Se6Br4 (C2/m) by r2SCAN+D4 => net spin moment 0.00 Bohr magnetons per atom
CoTaN2 (P63/mmc) by DFT (r2SCAN) => largest local moment 2.08 Bohr magnetons, magnetic polarization J 0.60 T, abs(P(E_F)) 29 %, min(E_non-FM) − E_FM 36.6 meV per magnetic atom
ThGeS₃ (Pnma, orthorhombic) by hybrid DFT (HSE06) => calculated bandgap 2.28 eV
KNbOF3 (P4mm) by DFT (PBEsol) => largest local moment 0.30 Bohr magnetons, magnetic polarization J 0.00 T, min(E_non-FM) − E_FM -90 meV per magnetic atom
MoSb₂O₆ (P-1, triclinic) by r2SCANh => heat of formation -1.70 eV/atom
MnFe₃B (Pmmn, orthorhombic) by DFT (r2SCAN) => net spin moment 1.99 Bohr magnetons per atom
TlVWO6 (Ima2), temperature: 1200 by PET-MAD, by heating in classical dynamics => lowest temperature at which the thermally averaged structure changes symmetry on heating in MD with a foundation-model potential 262 K
TaVOs (I4mm) by DFT (r2SCAN) => calculated bandgap 0.00 eV